{"formula": "Au6 Ga1 Zn2", "sg": "C2/m", "xc": "DFT-r2SCAN", "reflectance at 450 nm [%]": 67, "reflectance at 550 nm [%]": 75, "reflectance at 633 nm [%]": 78, "reflectance at 650 nm [%]": 79}
{"formula": "Cu1 In1 Nd1", "sg": "P-62m", "xc": "DFT-r2SCAN", "reflectance at 450 nm [%]": 47, "reflectance at 550 nm [%]": 55, "reflectance at 633 nm [%]": 50, "reflectance at 650 nm [%]": 51}
{"formula": "Pt1 Sc1 Si3", "sg": "Cmmm", "xc": "DFT-r2SCAN", "reflectance at 450 nm [%]": 50, "reflectance at 550 nm [%]": 47, "reflectance at 633 nm [%]": 51, "reflectance at 650 nm [%]": 51}
{"formula": "Sc3ZrSn2C2", "sg": "P3m1", "xc": "DFT-r2SCAN", "reflectance at 450 nm [%]": 45, "reflectance at 550 nm [%]": 53, "reflectance at 633 nm [%]": 54, "reflectance at 650 nm [%]": 54}
{"formula": "B1 Er1 Rh3", "sg": "Pm-3m", "xc": "DFT-r2SCAN", "reflectance at 450 nm [%]": 63, "reflectance at 550 nm [%]": 53, "reflectance at 633 nm [%]": 54, "reflectance at 650 nm [%]": 54}
{"formula": "Al1 Te1 Y2", "sg": "Cmcm", "xc": "r2SCAN+rVV10", "reflectance at 450 nm [%]": 31, "reflectance at 550 nm [%]": 38, "reflectance at 633 nm [%]": 44, "reflectance at 650 nm [%]": 45}
{"formula": "Al8 Ba3 Y1", "sg": "R3m", "xc": "DFT-r2SCAN", "reflectance at 450 nm [%]": 56, "reflectance at 550 nm [%]": 58, "reflectance at 633 nm [%]": 60, "reflectance at 650 nm [%]": 61}
{"formula": "Pd3 Pt4 Rh1", "sg": "Immm", "xc": "DFT-r2SCAN", "reflectance at 450 nm [%]": 73, "reflectance at 550 nm [%]": 78, "reflectance at 633 nm [%]": 81, "reflectance at 650 nm [%]": 82}
{"formula": "Sc5GeS4", "sg": "I4/m", "xc": "DFT-r2SCAN", "reflectance at 450 nm [%]": 34, "reflectance at 550 nm [%]": 32, "reflectance at 633 nm [%]": 26, "reflectance at 650 nm [%]": 25}
{"formula": "Pd5HgSe", "sg": "P4/mmm", "xc": "DFT-r2SCAN", "reflectance at 450 nm [%]": 56, "reflectance at 550 nm [%]": 60, "reflectance at 633 nm [%]": 62, "reflectance at 650 nm [%]": 62}
{"formula": "B1 P2 Ti6", "sg": "P-62m", "xc": "DFT-r2SCAN", "reflectance at 450 nm [%]": 41, "reflectance at 550 nm [%]": 55, "reflectance at 633 nm [%]": 60, "reflectance at 650 nm [%]": 60}
{"formula": "Ag1 Si3 Sr1", "sg": "I4mm", "xc": "DFT-r2SCAN", "reflectance at 450 nm [%]": 56, "reflectance at 550 nm [%]": 54, "reflectance at 633 nm [%]": 54, "reflectance at 650 nm [%]": 53}
{"formula": "Ag4 Ca3 Sn4", "sg": "Immm", "xc": "DFT-r2SCAN", "reflectance at 450 nm [%]": 48, "reflectance at 550 nm [%]": 56, "reflectance at 633 nm [%]": 61, "reflectance at 650 nm [%]": 60}
{"formula": "Ca1 Ru1 Si1", "sg": "P4/nmm", "xc": "DFT-r2SCAN", "reflectance at 450 nm [%]": 35, "reflectance at 550 nm [%]": 44, "reflectance at 633 nm [%]": 39, "reflectance at 650 nm [%]": 40}
{"formula": "Cu1 Nb1 Pd4", "sg": "C2/m", "xc": "DFT-r2SCAN", "reflectance at 450 nm [%]": 61, "reflectance at 550 nm [%]": 57, "reflectance at 633 nm [%]": 59, "reflectance at 650 nm [%]": 59}
{"formula": "Pd1 Sn1 Ti2", "sg": "P4/mmm", "xc": "DFT-r2SCAN", "reflectance at 450 nm [%]": 41, "reflectance at 550 nm [%]": 48, "reflectance at 633 nm [%]": 51, "reflectance at 650 nm [%]": 52}
{"formula": "B6 V1 Y2", "sg": "P6/mmm", "xc": "DFT-r2SCAN", "reflectance at 450 nm [%]": 40, "reflectance at 550 nm [%]": 45, "reflectance at 633 nm [%]": 46, "reflectance at 650 nm [%]": 46}
{"formula": "Sc2RhSn", "sg": "P4/mmm", "xc": "DFT-r2SCAN", "reflectance at 450 nm [%]": 50, "reflectance at 550 nm [%]": 51, "reflectance at 633 nm [%]": 55, "reflectance at 650 nm [%]": 57}
{"formula": "HfGa3Al2", "sg": "Cmmm", "xc": "DFT-r2SCAN", "reflectance at 450 nm [%]": 66, "reflectance at 550 nm [%]": 63, "reflectance at 633 nm [%]": 65, "reflectance at 650 nm [%]": 66}
{"formula": "Ag3 Au2 Zn8", "sg": "R-3m", "xc": "DFT-r2SCAN", "reflectance at 450 nm [%]": 71, "reflectance at 550 nm [%]": 71, "reflectance at 633 nm [%]": 71, "reflectance at 650 nm [%]": 71}
{"formula": "Co1 Ru3 Y2", "sg": "R-3m", "xc": "DFT-r2SCAN", "reflectance at 450 nm [%]": 62, "reflectance at 550 nm [%]": 68, "reflectance at 633 nm [%]": 68, "reflectance at 650 nm [%]": 69}
{"formula": "Au1 Ba2 In4 Pd3", "sg": "P-4m2", "xc": "DFT-r2SCAN", "reflectance at 450 nm [%]": 47, "reflectance at 550 nm [%]": 71, "reflectance at 633 nm [%]": 71, "reflectance at 650 nm [%]": 71}
{"formula": "B4 Cr1 Fe2", "sg": "Immm", "xc": "DFT-r2SCAN", "reflectance at 450 nm [%]": 47, "reflectance at 550 nm [%]": 48, "reflectance at 633 nm [%]": 52, "reflectance at 650 nm [%]": 52}
{"formula": "In3 Pt1 Rh2 Y3", "sg": "P-62m", "xc": "DFT-r2SCAN", "reflectance at 450 nm [%]": 53, "reflectance at 550 nm [%]": 47, "reflectance at 633 nm [%]": 42, "reflectance at 650 nm [%]": 44}